amorphous HfO2 surface with an OH density of 6.7 nm⁻², (cyclopentadienyl)tris(dimethylamido)hafnium adsorbed on a full inhibitor layer of pivalic acid (bound by tBuCOOH + OH* → C5H9O2* + H2O; 3.3 per nm²), lateral cell area: 1.19 nm² by ωB97M-V//r2SCAN+rVV10 (remark: not checked against measurements; one patch of a glass that a learned potential made) -> energy of molecular adsorption, with negative values meaning bound -0.77 eV
bare TiN(100), dicarbonyl(methylcyclopentadienyl)(nitrosyl)molybdenum adsorbed on a full inhibitor layer of acetylacetone (enol) (bound by Hacac → C5H7O2* + ½ H2; 3.4 per nm²), less one molecule per cell,, 1.78 nm² cell by rev-vdW-DF2//r2SCAN+rVV10 (remark: not checked against measurements; it binds more strongly between the inhibitors) -> energy of molecular adsorption, with negative values meaning bound -0.45 eV
clean tungsten (110) surface, dicarbonyl(methylcyclopentadienyl)(nitrosyl)molybdenum adsorbed on a full inhibitor layer of aniline (bound by aniline → C6H6N* + ½ H2; 2.0 per nm²), less one molecule per cell,, lateral cell area: 1.48 nm² by r2SCAN+rVV10 (remark: not checked against measurements; the adsorbed molecule has taken so much charge that it has all but reacted) -> energy of molecular adsorption, with negative values meaning bound -6.24 eV
clean ruthenium (0001) surface, tricarbonyl(2,3-dimethylbutadiene)ruthenium adsorbed on a full inhibitor layer of butanal (bound by butanal → C4H7O* + ½ H2; 3.8 per nm²), less one molecule per cell,, lateral cell area: 1.57 nm² by rev-vdW-DF2//r2SCAN+rVV10 (remark: not checked against measurements; it binds more strongly between the inhibitors) -> energy of molecular adsorption, with negative values meaning bound -0.70 eV
amorphous Si3N4, surface groups: 4.3 NH2/nm² + 4.3 NH/nm², tricarbonyl(trimethylenemethane)ruthenium adsorbed on a full inhibitor layer of CF3COOH (bound by CF3COOH + NH2* → C2O2F3* + NH3; 3.4 per nm²), less one molecule per cell,, lateral cell area: 1.16 nm² by rev-vdW-DF2//r2SCAN+rVV10 (remark: not checked against measurements; one patch of a glass that a learned potential made; the slab has a lower form) -> energy of molecular adsorption, with negative values meaning bound -0.60 eV
amorphous Al2O3 surface with an OH density of 7.2 nm⁻², bis(tert-butylimido)bis(dimethylamido)molybdenum adsorbed on a full inhibitor layer of acetylacetone (enol) (bound by Hacac + OH* → C5H7O2* + H2O; 3.6 per nm²), less one molecule per cell,, lateral cell area: 1.11 nm² by r2SCAN+rVV10 (remark: not checked against measurements; crowded by its periodic images; one patch of a glass that a learned potential made; the slab has a lower form) -> energy of molecular adsorption, with negative values meaning bound -1.08 eV
amorphous SiO2 with 4.1 OH per nm², tricarbonyl(trimethylenemethane)ruthenium adsorbed on a full inhibitor layer of butyl(dimethylamino)dimethylsilane (bound by SiMe2(nBu)(NMe2) + H* → SiC6H15* + C2H7N; 2.1 per nm²), less one molecule per cell,, 1.45 nm² cell by r2SCAN+rVV10 (remark: not checked against measurements; one patch of a glass that a learned potential made; the slab has a lower form) -> energy of molecular adsorption, with negative values meaning bound -0.68 eV
(OH + H)/Si(100)-(2×1) (1 OH and 1 H per dimer, all OH on the same side of the row), aniline adsorbed, lateral cell area: 1.18 nm² by optB88-vdW//r2SCAN+rVV10 (remark: not checked against measurements) -> energy of molecular adsorption, with negative values meaning bound -0.87 eV